Calculated properties

[r²SCAN] Heusler-type Mn₃Si, Cu_Mn (next to 8 Mn), sublattice concentration 1/24 (remark: doubtful: the cells may be in different spin or electronic states, so their differences needn't come from the stated change): average of the 8 shortest interatomic distances from the doping site = 2.512 Å
[HSE06] (101̄1)-oriented RuPt surface in R3̄m, film thickness 4.7 Å (remark: doubtful: it includes the strain energy of another functional's geometry): surface energy γ = 2.33 J/m2
[r²SCAN+SOC] LaIr in P63/mmc, (10-10) surface, 15.4 Å film: work function φ = 2.09 eV
[AM05] (101̄0)-oriented CrRhAs surface in P6̄2m, film thickness 22.1 Å (remark: not the ground state): work function φ = 4.04 eV